Computed values

r2SCAN predicts that tetragonal BaAg₂P₄ [I4/mmm] has a theoretical density of 5.06 g/cc, a ΔE vs. competing phases of 142 meV atom⁻¹, a cohesive energy of 3.40 eV per atom and an electronic density of states at the Fermi level N(EF) of 0.32 per eV per atom.
r2SCAN+rVV10 gives cubic Mg₃HgSe₄ [P4̄3m] a theoretical density of 4.58 g/cc, a ΔE vs. competing phases of 31 meV atom⁻¹ and a cohesive energy of 3.26 eV per atom.
PBE gives rhombohedral Cs₃Mo₂Cl₉ [R3m] a theoretical density of 3.40 g/cc, a ΔE vs. competing phases of 8 meV atom⁻¹ and a cohesive energy of 3.46 eV per atom.
PBE predicts that monoclinic LiAg₃Ir₂O₆ [C2/m] has a theoretical density of 8.60 g/cc, a ΔE vs. competing phases of 14 meV atom⁻¹, a cohesive energy of 4.22 eV per atom and an electronic density of states at the Fermi level N(EF) of 0.31 per eV per atom.
r2SCAN+U gives tetragonal Fe₃Cr₃O₈ [P4̄2m] a theoretical density of 5.02 g/cc and a ΔE vs. competing phases of 6 meV atom⁻¹.
PBE gives orthorhombic BaLa₃O₄N [Cmc2₁] a theoretical density of 6.22 g/cc, a ΔE vs. competing phases of 18 meV atom⁻¹ and a cohesive energy of 6.32 eV per atom.
r2SCAN+rVV10 gives trigonal BaZn₂P₂ [P3̄m1] a theoretical density of 5.03 g/cc, a ΔE vs. competing phases of 50 meV atom⁻¹ and a cohesive energy of 3.34 eV per atom.
r2SCAN predicts that triclinic Li₃AsF₆ [P1̄] has a theoretical density of 3.08 g/cc and a cohesive energy of 4.06 eV per atom.
r2SCAN+U predicts that orthorhombic TmCrO₃ [Pnma] has a theoretical density of 8.40 g/cc and a ΔE vs. competing phases of -43 meV atom⁻¹.
r2SCAN+rVV10 gives orthorhombic Cs₂BaCaSb₂ [Pccm] a theoretical density of 4.04 g/cc and a cohesive energy of 2.92 eV per atom.
r2SCAN predicts that Na4CuNiS4 [P-1] has a theoretical density of 2.86 g/cc, a ΔE vs. competing phases of 38 meV atom⁻¹ and a cohesive energy of 3.37 eV per atom.
r2SCAN+rVV10 gives hexagonal LuF₃ [P6₃/m] a theoretical density of 7.77 g/cc and a cohesive energy of 6.24 eV per atom. Experimentally, LuF3 (orthorhombic, Pnma) has a density of 8.3 g/cm³ (298 K).
r2SCAN gives tetragonal MgRh₂H₅ [P4/mmm] a theoretical density of 5.52 g/cc, a cohesive energy of 3.23 eV per atom and an electronic density of states at the Fermi level N(EF) of 0.17 per eV per atom.
r2SCAN gives hexagonal V₂W₂GeC₃ [P6̄m2] (spin-paired calculation) a theoretical density of 10.82 g/cc, a cohesive energy of 6.73 eV per atom and an electronic density of states at the Fermi level N(EF) of 0.206 per eV per atom.
r2SCAN+rVV10 gives hexagonal CsH [P6₃/mmc] a theoretical density of 2.94 g/cc, a ΔE vs. competing phases of 67 meV atom⁻¹ and a cohesive energy of 1.79 eV per atom. In the lab, CsH (Fm-3m) shows a cohesive energy of 1.79 eV per atom (298 K). In the lab, CsH (cubic, Fm-3m) shows a density of 3.41 g/cm³.
r2SCAN predicts that cubic Zr₃AuN [Pm3̄m] has a theoretical density of 9.16 g/cc, a cohesive energy of 6.13 eV per atom and an electronic density of states at the Fermi level N(EF) of 0.56 per eV per atom.
r2SCAN predicts that cubic KBaRe₂O₆ [Fm3̄m] has a theoretical density of 8.57 g/cc, a cohesive energy of 5.59 eV per atom and an electronic density of states at the Fermi level N(EF) of 0.378 per eV per atom.
r2SCAN predicts that cubic SrCd₂ [Fd3̄m] has a theoretical density of 6.24 g/cc, a ΔE vs. competing phases of 45 meV atom⁻¹, a cohesive energy of 1.65 eV per atom and an electronic density of states at the Fermi level N(EF) of 0.59 per eV per atom.
PBE gives cubic Laves phase ZrV₂ a theoretical density of 6.46 g/cc, a ΔE vs. competing phases of 45 meV atom⁻¹, a cohesive energy of 5.61 eV per atom and an electronic density of states at the Fermi level N(EF) of 1.99 per eV per atom. In experiments on it, the density is 6.4 g/cm³.
r2SCAN gives triclinic Ag₂PdCl₅ [P1̄] a theoretical density of 4.42 g/cc, a ΔE vs. competing phases of 12 meV atom⁻¹ and a cohesive energy of 2.67 eV per atom.
PBE predicts that cubic TiFeCoSi [F4̄3m] has a theoretical density of 6.77 g/cc, a ΔE vs. competing phases of 30 meV atom⁻¹, a cohesive energy of 5.59 eV per atom and an electronic density of states at the Fermi level N(EF) of 0.48 per eV per atom.
r2SCAN gives orthorhombic ZnMn₂F₆ [Pbcn] a theoretical density of 4.34 g/cc, a ΔE vs. competing phases of 2 meV atom⁻¹ and a cohesive energy of 4.26 eV per atom.
r2SCAN predicts that monoclinic VMo₂C₂ [C2/m] has a theoretical density of 7.98 g/cc, a ΔE vs. competing phases of 30 meV atom⁻¹, a cohesive energy of 6.53 eV per atom and an electronic density of states at the Fermi level N(EF) of 0.48 per eV per atom.
r2SCAN predicts that tetragonal Mn₃Fe₂Ga [I4₁md] has a theoretical density of 7.14 g/cc, a cohesive energy of 3.69 eV per atom and an electronic density of states at the Fermi level N(EF) of 0.50 per eV per atom.
r2SCAN gives orthorhombic NaRh₂B₂ [Fddd] a theoretical density of 5.97 g/cc, a ΔE vs. competing phases of 17 meV atom⁻¹, a cohesive energy of 5.20 eV per atom and an electronic density of states at the Fermi level N(EF) of 0.24 per eV per atom.
PBE predicts that cubic MgRh₇H₂ [Fm3̄m] has a theoretical density of 10.42 g/cc, a ΔE vs. competing phases of -8 meV atom⁻¹, a cohesive energy of 4.74 eV per atom and an electronic density of states at the Fermi level N(EF) of 0.79 per eV per atom.
r2SCAN predicts that tetragonal TiSiS [P4/nmm] has a theoretical density of 4.02 g/cc, a ΔE vs. competing phases of 40 meV atom⁻¹, a cohesive energy of 5.17 eV per atom and an electronic density of states at the Fermi level N(EF) of 0.22 per eV per atom.
r2SCAN+rVV10 predicts that Hg8O5Br2 [P1] has a theoretical density of 10.05 g/cc and a cohesive energy of 1.91 eV per atom.
PBE predicts that Cs3CoCl5 [I4/mcm] has a theoretical density of 3.22 g/cc, a ΔE vs. competing phases of 0 meV atom⁻¹ and a cohesive energy of 3.21 eV per atom.
vdW-DF-cx gives orthorhombic Ag₂BaSnS₄ [I222] a theoretical density of 5.11 g/cc and a ΔE vs. competing phases of -17 meV atom⁻¹. In experiments on Ag2BaSnS4 (I222), the density is 5.022 g/cm³ (orthorhombic, X-ray density).
r2SCAN+rVV10 gives tetragonal NdVO₄ [I4₁/amd] a theoretical density of 4.98 g/cc and a ΔE vs. competing phases of -233 meV atom⁻¹.
r2SCAN predicts that orthorhombic BaCaMgTe₂Se [Cmcm] has a theoretical density of 4.62 g/cc, a ΔE vs. competing phases of 43 meV atom⁻¹ and a cohesive energy of 3.95 eV per atom.